With BEEF-vdW, we obtain for BaNi2Ge2 (space group Fmmm) a density of states within about 0.4 eV of the Fermi level of 0.638 states/eV per atom.

Calculations on Ag1 Al1 Mn2 O4 (space group I4̄2m) with PBEsol+SOC (remark: not the ground state) yield a density of states within about 0.4 eV of the Fermi level of 0.332 states/eV per atom, a largest spin moment on one atom of 4.366 μB and a largest orbital moment on one atom, in size of 0.007 μB.

With LDA (VWN), we obtain for ScCoNi2B2 (space group Cccm) a density of states within about 0.4 eV of the Fermi level of 0.473 states/eV per atom.

Calculations on Cu1 Mn1 (space group P4/mmm) with HSE06 yield a density of states within about 0.4 eV of the Fermi level of 0.265 states/eV per atom, a highest zone-centre vibration of the computed cell of 230.4 cm⁻¹ and a largest spin moment on one atom of 4.402 μB.

Calculations on Ca1 Cr1 O1 Te1 (space group Pmn2₁) with r2SCAN yield a density of states within about 0.4 eV of the Fermi level of 0.288 states/eV per atom, a spin polarisation near the Fermi level of -15.88 % and a largest spin moment on one atom of 3.063 μB.

With r2SCAN+SOC, we obtain for Ir3Si2 (space group C2/m) a density of states within about 0.4 eV of the Fermi level of 0.214 states/eV per atom.

With HSE03, we obtain for Co7 Ni1 Ti4 (space group P2/m) a density of states within about 0.4 eV of the Fermi level of 0.972 states/eV per atom.

With r2SCAN+D3(BJ), we obtain for Se1 Te7 Ti1 Zr3 (space group Pm) a density of states within about 0.4 eV of the Fermi level of 0.321 states/eV per atom.

With HISS, we obtain for Nb2 Pd3 Pt3 (space group C222) a density of states within about 0.4 eV of the Fermi level of 0.335 states/eV per atom and an energy of mixing from NbPd3 and NbPt3 in the I4/mmm structure of -8.904 meV/atom.

With AM05, we obtain for Ge2 Hf1 V2 Zr1 (space group P4mm) a density of states within about 0.4 eV of the Fermi level of 0.491 states/eV per atom.

With PBEsol+SOC, we obtain for Ag1 Co2 Nb1 Ni2 (space group Imm2) a density of states within about 0.4 eV of the Fermi level of 1.022 states/eV per atom, a largest spin moment on one atom of 0.654 μB and a largest orbital moment on one atom, in size of 0.046 μB.

With r2SCAN, we obtain for Nb3 Ni1 Pd2 Ti6 (space group Cmmm) a density of states within about 0.4 eV of the Fermi level of 0.992 states/eV per atom, a highest zone-centre vibration of the computed cell of 264.5 cm⁻¹ and an energy of mixing from Ti2NbPd and Ti2NbNi in the P4/mmm structure of 9.551 meV/atom.

Calculations on Cu1 Pt2 W1 (space group Cmmm) with r2SCAN yield a density of states within about 0.4 eV of the Fermi level of 0.475 states/eV per atom.

With r2SCAN-L, we obtain for Nb1 Pt3 V1 Zn1 (space group I4/mmm) a density of states within about 0.4 eV of the Fermi level of 0.627 states/eV per atom.

With r2SCAN, we obtain for Al2 Ta1 (space group P4/mmm) a density of states within about 0.4 eV of the Fermi level of 0.564 states/eV per atom, a Drude plasma energy (mean over directions) of 4.159 eV, a Drude plasma energy (in the basal plane) of 2.943 eV, a Drude plasma energy (along c) of 5.879 eV, a resistivity times mean free path, ρλ (mean over directions) of 15.24 10⁻¹⁶ Ω m² and a resistivity times mean free path, ρλ (in the basal plane) of 27.32 10⁻¹⁶ Ω m².

Calculations on Hf1 Mo1 S8 Sn2 (space group C2/m) ((010) biaxial strain, ε = +1.5%) with TM yield a density of states within about 0.4 eV of the Fermi level of 0.453 states/eV per atom, an energy relative to the unstrained cell of 2.240 meV/atom and a mean in-plane stress, positive in tension of 1.366 GPa.